DFT results

According to r2SCAN, an O atom (bonded to 4 In; 3.75 Å from the defect) at interstitial H (charge +1; as a hydroxyl; nearest metals Ga at 2.6 Å, In at 2.6 Å, In at 2.8 Å, In at 3.0 Å and In at 3.3 Å) in amorphous mixed oxide of indium, gallium and zinc in the atomic proportions 4:1:1 (remark: such values missed their lab check; a learned potential made the glass; the structure isn't a minimum in HSE06; includes a lasting rearrangement of the glass) has a C_Q(¹⁷O) of -3.23 MHz and a ηQ of 0.05.
At the r2SCAN level, an O atom (bonded to 4 In; 2.90 Å from the defect) at an O vacancy (charge 0; the missing O was bonded to 2 In and 1 Ga; nearest metals Ga at 1.5 Å, In at 1.6 Å, In at 2.3 Å, In at 3.2 Å and In at 3.5 Å) in amorphous mixed oxide of indium, gallium and zinc in the atomic proportions 10:1:1 (remark: such values missed their lab check; a learned potential made the glass; the sign means little, as η is near 1) shows a C_Q(¹⁷O) of -2.55 MHz and a ηQ of 0.94.
At the LAK on r²SCAN geometries level, an O atom (bonded to 3 In and 1 Zn; 3.00 Å from the defect) at an O vacancy (charge +2; the missing O was bonded to 1 In, 1 Ga and 2 Zn; nearest metals Ga at 2.1 Å, Zn at 2.4 Å, In at 2.6 Å, Zn at 2.8 Å and In at 3.1 Å) in amorphous In-Ga-Zn oxide (In:Ga:Zn = 2:1:2) (remark: such values missed their lab check; a learned potential made the glass; includes a lasting rearrangement of the glass) shows a C_Q(¹⁷O) of 3.54 MHz.
According to r2SCAN, an O atom (bonded to 2 Ga and 1 Zn; 3.65 Å from the defect) at interstitial H (charge -1; as H on metal; nearest metals Zn at 1.6 Å, Zn at 1.8 Å, Ga at 2.8 Å, Zn at 2.9 Å and Zn at 2.9 Å) in amorphous gallium-zinc oxide (1:1 Ga:Zn) (remark: such values missed their lab check; a learned potential made the glass; usually not the lowest form at this charge) has a C_Q(¹⁷O) of 5.79 MHz and a ηQ of 0.55.
At the HSE06 on r²SCAN geometries level, an O atom (bonded to 3 Ga at 1.86 to 1.96 Å) (the lower in coupling of 2 such) in amorphous indium-gallium oxide (1:5 In:Ga) (non-defective cell, melt-quench realization 7) (remark: such values missed their lab check; a learned potential made the glass) shows a C_Q(¹⁷O) of 5.14 MHz.
According to HSE06 on r²SCAN geometries, an O atom (bonded to 1 In and 3 Zn; 3.10 Å from the defect) at interstitial H (charge -1; as H on metal; nearest metals Zn at 1.6 Å, In at 2.0 Å, Zn at 2.4 Å, Zn at 2.6 Å and Zn at 3.2 Å) in amorphous In-Ga-Zn oxide (In:Ga:Zn = 5:1:6) (remark: such values missed their lab check; a learned potential made the glass; usually not the lowest form at this charge; includes a lasting rearrangement of the glass) has a C_Q(¹⁷O) of -4.73 MHz.
According to HSE06 on r²SCAN geometries, an O atom (bonded to 1 In, 1 Ga and 2 Zn; 2.98 Å from the defect) at an O vacancy with one H 2.5 Å away (charge -1; as H on metal; the missing O was bonded to 1 Ga and 2 Zn; the metals nearest to the vacant site are Zn at 1.3 Å, Ga at 1.7 Å, Ga at 2.8 Å, Zn at 2.9 Å and Zn at 3.4 Å) in amorphous mixed oxide of indium, gallium and zinc in the atomic proportions 1:3:6 (remark: such values missed their lab check; a learned potential made the glass; metals trap two of the electrons, and in HSE06 such forms are almost never as stable as charge +1) has a C_Q(¹⁷O) of 1.70 MHz.
At the r2SCAN level, an O atom (bonded to 3 In; 3.61 Å from the defect) at an O vacancy with one H 4.4 Å away (charge +1; as H on metal; the missing O was bonded to 1 In and 2 Ga; the metals nearest to the vacant site are Ga at 2.1 Å, Ga at 2.5 Å, In at 2.7 Å, In at 3.1 Å and Ga at 3.2 Å) in amorphous In-Ga oxide (In:Ga = 2:1) (remark: such values missed their lab check; a learned potential made the glass) shows a C_Q(¹⁷O) of 4.32 MHz and a ηQ of 0.62.
According to HSE06 on r²SCAN geometries, an O atom (bonded to 4 In; 2.81 Å from the defect) at an O vacancy holding one H (charge +1; as H on metal; the missing O was bonded to 3 In and 1 Zn; nearest metals In at 1.9 Å, In at 2.3 Å, In at 2.3 Å, Zn at 2.7 Å and In at 3.3 Å) in amorphous indium-zinc oxide (2:1 In:Zn) (remark: such values missed their lab check; a learned potential made the glass; the sign means little, as η is near 1) has a C_Q(¹⁷O) of 0.95 MHz.
According to HSE06 on r²SCAN geometries, an O atom (bonded to 3 In and 1 Zn; 3.87 Å from the defect) at interstitial H (charge -1; as a hydroxyl; nearest metals Ga at 2.4 Å, Ga at 2.5 Å, In at 2.6 Å, In at 2.7 Å and Zn at 3.2 Å) in amorphous In-Ga-Zn oxide (In:Ga:Zn = 3:1:2) (remark: such values missed their lab check; a learned potential made the glass; it may ionize in a larger cell; metals trap two of the electrons, and in HSE06 such forms are almost never as stable as charge +1) has a C_Q(¹⁷O) of 2.01 MHz.
At the LAK on r²SCAN geometries level, an O atom (bonded to 3 Ga; 3.27 Å from the defect) at an O vacancy holding one H (charge -1; as H on metal; the missing O was bonded to 2 Ga and 2 Zn; nearest metals Zn at 1.6 Å, Ga at 1.8 Å, Ga at 2.1 Å, Zn at 2.2 Å and Ga at 3.2 Å) in amorphous gallium-zinc oxide (5:1 Ga:Zn) (remark: such values missed their lab check; a learned potential made the glass; metals trap two of the electrons) shows a C_Q(¹⁷O) of -5.19 MHz.
According to r2SCAN, an O atom (bonded to 2 Ga and 1 Zn; 3.66 Å from the defect) at interstitial H (charge +1; as a hydroxyl; nearest metals Ga at 2.3 Å, Ga at 2.4 Å, Zn at 2.5 Å, Zn at 2.6 Å and Ga at 3.1 Å) in amorphous mixed oxide of indium, gallium and zinc in the atomic proportions 1:4:1 (remark: such values missed their lab check; a learned potential made the glass) has a C_Q(¹⁷O) of 6.15 MHz and a ηQ of 0.34.
At the LAK on r²SCAN geometries level, an O atom (bonded to 4 In; 2.87 Å from the defect) at an O vacancy holding one H (charge +1; as H on metal; the missing O was bonded to 4 In; nearest metals In at 1.9 Å, In at 2.2 Å, In at 2.2 Å, In at 2.7 Å and In at 3.4 Å) in amorphous In₂O₃ (a-In₂O₃) (remark: such values missed their lab check; a learned potential made the glass; the sign means little, as η is near 1) shows a C_Q(¹⁷O) of -1.73 MHz.
According to HSE06 on r²SCAN geometries, an O atom (bonded to 1 In and 3 Zn; to 2 In and 2 Zn without the defect; 2.64 Å from the defect) at interstitial H (charge -1; as a hydroxyl; nearest metals Zn at 2.2 Å, Zn at 2.4 Å, Zn at 2.5 Å, In at 2.7 Å and In at 2.7 Å) in amorphous indium-zinc oxide (1:2 In:Zn) (remark: such values missed their lab check; a learned potential made the glass; metals trap two of the electrons, and in HSE06 such forms are almost never as stable as charge +1; includes a lasting rearrangement of the glass) has a C_Q(¹⁷O) of 3.33 MHz.
At the r2SCAN level, an O atom (bonded to 2 Ga and 1 Zn; 2.62 Å from the defect) at an O vacancy holding one H (charge +1; as H on metal; the missing O was bonded to 2 Ga and 1 Zn; nearest metals Ga at 2.1 Å, Zn at 2.4 Å, Ga at 2.5 Å, Ga at 2.6 Å and Zn at 3.2 Å) in amorphous gallium-zinc oxide (2:1 Ga:Zn) (remark: such values missed their lab check; a learned potential made the glass) shows a C_Q(¹⁷O) of 5.24 MHz and a ηQ of 0.41.
At the r2SCAN level, an O atom (bonded to 4 In; 3.08 Å from the defect) at interstitial H (charge -1; as a hydroxyl; nearest metals Zn at 2.5 Å, In at 2.6 Å, In at 2.9 Å, In at 2.9 Å and In at 3.0 Å) in amorphous indium-zinc oxide (5:1 In:Zn) (remark: such values missed their lab check; a learned potential made the glass; it may ionize in a larger cell; metals trap two of the electrons, and in HSE06 such forms are almost never as stable as charge +1) shows a C_Q(¹⁷O) of 1.74 MHz and a ηQ of 0.47.
At the r2SCAN level, an O atom (bonded to 1 In, 1 Ga and 1 Zn; to 2 In, 1 Ga and 1 Zn without the defect; 3.07 Å from the defect) at an O vacancy with one H 2.7 Å away (charge -1; as H on metal; the missing O was bonded to 2 In and 1 Ga; the metals nearest to the vacant site are In at 1.5 Å, Ga at 1.7 Å, In at 2.9 Å, Zn at 3.2 Å and In at 3.3 Å) in amorphous mixed oxide of indium, gallium and zinc in the atomic proportions 3:1:1 (remark: such values missed their lab check; a learned potential made the glass; metals trap two of the electrons, and in HSE06 such forms are almost never as stable as charge +1; includes a lasting rearrangement of the glass) shows a C_Q(¹⁷O) of 5.82 MHz and a ηQ of 0.16.
According to r2SCAN, an O atom (bonded to 2 In and 1 Ga; to 2 In, 1 Ga and 1 Zn without the defect; 2.74 Å from the defect) at an O vacancy (charge 0; the missing O was bonded to 1 Ga and 2 Zn; nearest metals Ga at 1.4 Å, Zn at 1.5 Å, Zn at 2.1 Å, Zn at 3.1 Å and In at 3.5 Å) in amorphous mixed oxide of indium, gallium and zinc in the atomic proportions 2:1:3 (remark: such values missed their lab check; a learned potential made the glass) has a C_Q(¹⁷O) of 4.38 MHz and a ηQ of 0.70.
According to LAK on r²SCAN geometries, an O atom (bonded to 3 Ga; 3.33 Å from the defect) (the higher in coupling of 2 such) at an O vacancy (charge +2; the missing O was bonded to 3 Ga; nearest metals Ga at 1.7 Å, Ga at 2.0 Å, Ga at 2.8 Å, Ga at 3.3 Å and Ga at 3.3 Å) in amorphous Ga₂O₃ (a-Ga₂O₃) (remark: such values missed their lab check; a learned potential made the glass; includes a lasting rearrangement of the glass) has a C_Q(¹⁷O) of 6.43 MHz.
At the r2SCAN level, an O atom (bonded to 3 Ga and 1 Zn at 1.85 to 2.36 Å) in amorphous In-Ga-Zn oxide (In:Ga:Zn = 1:2:1) (defect-free, quenched sample 7) (remark: such values missed their lab check; a learned potential made the glass) shows a C_Q(¹⁷O) of 2.79 MHz and a ηQ of 0.26.
At the r2SCAN level, an O atom (bonded to 3 In and 1 Zn; 3.23 Å from the defect) at an O vacancy with one H 4.2 Å away (charge +1; as H on metal; the missing O was bonded to 3 In and 1 Zn; the metals nearest to the vacant site are In at 2.0 Å, In at 2.3 Å, In at 2.5 Å, Zn at 2.6 Å and Zn at 2.6 Å) in amorphous In-Zn oxide (In:Zn = 1:1) (remark: such values missed their lab check; a learned potential made the glass) shows a C_Q(¹⁷O) of 2.19 MHz and a ηQ of 0.86.
According to HSE06 on r²SCAN geometries, an O atom (neighbours In at 2.06 Å (which has 5 O), In at 2.06 Å (5 O), In at 2.11 Å (6 O); 2.77 Å from the defect) at an O vacancy (charge 0; the missing O was bonded to 3 In and 1 Ga; nearest metals Ga at 1.5 Å, In at 2.0 Å, In at 2.4 Å, In at 2.5 Å and Ga at 3.5 Å) in amorphous indium-gallium oxide (1:1 In:Ga) (remark: such values missed their lab check; a learned potential made the glass) has a C_Q(¹⁷O) of 6.20 MHz and a ηQ of 0.26.
At the r2SCAN level, an O atom (bonded to 2 In, 1 Ga and 1 Zn; 2.79 Å from the defect) at an O vacancy holding one H (charge +1; as H on metal; the missing O was bonded to 2 In, 1 Ga and 1 Zn; nearest metals In at 2.0 Å, Zn at 2.1 Å, In at 2.4 Å, Ga at 3.0 Å and Ga at 3.3 Å) in amorphous mixed oxide of indium, gallium and zinc in the atomic proportions 1:3:2 (remark: such values missed their lab check; a learned potential made the glass) shows a C_Q(¹⁷O) of 3.31 MHz and a ηQ of 0.48.
According to HSE06 on r²SCAN geometries, an O atom (bonded to 3 In and 1 Ga at 2.11 to 2.22 Å) in amorphous mixed oxide of indium, gallium and zinc in the atomic proportions 3:2:1 (non-defective cell, melt-quench realization 3) (remark: such values missed their lab check; a learned potential made the glass) has a C_Q(¹⁷O) of 2.09 MHz.
According to HSE06 on r²SCAN geometries, an O atom (bonded to 3 In and 1 Ga; 3.40 Å from the defect) at an O vacancy (charge 0; the missing O was bonded to 2 In and 1 Ga; nearest metals In at 1.9 Å, In at 2.1 Å, Ga at 2.1 Å, In at 3.4 Å and In at 3.5 Å) in amorphous indium-gallium oxide (3:1 In:Ga) (remark: such values missed their lab check; a learned potential made the glass; it may ionize in a larger cell) has a C_Q(¹⁷O) of 2.90 MHz.
At the r2SCAN level, an O atom (bonded to 4 Zn at 1.95 to 2.01 Å) in amorphous gallium-zinc oxide (1:5 Ga:Zn) (non-defective cell, melt-quench realization 6) (remark: such values missed their lab check; a learned potential made the glass) shows a C_Q(¹⁷O) of 2.14 MHz and a ηQ of 0.81.
At the r2SCAN level, an O atom (bonded to 1 In, 1 Ga and 2 Zn; 3.83 Å from the defect) at interstitial H (charge +1; as a hydroxyl; nearest metals Zn at 2.5 Å, In at 2.7 Å, Zn at 3.0 Å, Zn at 3.1 Å and Ga at 3.4 Å) in InGaZnO₄ in a low-density amorphous state at 5.24 g/cm³ (remark: such values missed their lab check; a learned potential made the glass; includes a lasting rearrangement of the glass) shows a C_Q(¹⁷O) of -1.16 MHz and a ηQ of 0.34.
At the LAK on r²SCAN geometries level, an O atom (neighbours Zn at 1.95 Å (which has 4 O), Zn at 2.02 Å (4 O), Zn at 2.03 Å (4 O), Zn at 2.34 Å (3 O); 2.5 Å from the defect) at an O vacancy holding one H (charge -1; as H on metal; the missing O was bonded to 1 In and 3 Zn; nearest metals Zn at 1.7 Å, Zn at 1.9 Å, In at 2.1 Å, Zn at 2.6 Å and Zn at 2.9 Å) in amorphous In-Zn oxide (In:Zn = 1:5) (remark: such values missed their lab check; a learned potential made the glass; it may ionize in a larger cell; metals trap two of the electrons, and in HSE06 such forms are almost never as stable as charge +1) shows a C_Q(¹⁷O) of 4.62 MHz and a ηQ of 0.40.
At the HSE06 on r²SCAN geometries level, an O atom (bonded to 1 In, 1 Ga and 2 Zn; 3.56 Å from the defect) at interstitial H (charge -1; as a hydroxyl; nearest metals Zn at 2.4 Å, In at 2.6 Å, In at 2.7 Å, Ga at 2.9 Å and Zn at 2.9 Å) in amorphous mixed oxide of indium, gallium and zinc in the atomic proportions 1:1:2 (remark: such values missed their lab check; a learned potential made the glass; it may ionize in a larger cell; metals trap two of the electrons, and in HSE06 such forms are almost never as stable as charge +1; includes a lasting rearrangement of the glass) shows a C_Q(¹⁷O) of -1.75 MHz.
At the r2SCAN level, an O atom (bonded to 3 In at 2.10 to 2.11 Å) in amorphous In-Ga oxide (In:Ga = 1:2) (defect-free, quenched sample 6) (remark: such values missed their lab check; a learned potential made the glass) shows a C_Q(¹⁷O) of 3.00 MHz and a ηQ of 0.54.
According to r2SCAN, an O atom (bonded to 1 In, 1 Ga and 2 Zn; 3.31 Å from the defect) at interstitial H (charge +1; as a hydroxyl; nearest metals Ga at 2.6 Å, Zn at 2.6 Å, In at 2.7 Å, In at 2.7 Å and In at 2.7 Å) in amorphous In-Ga-Zn oxide (In:Ga:Zn = 2:3:1) (remark: such values missed their lab check; a learned potential made the glass; the structure isn't a minimum in HSE06; includes a lasting rearrangement of the glass) has a C_Q(¹⁷O) of -4.44 MHz and a ηQ of 0.39.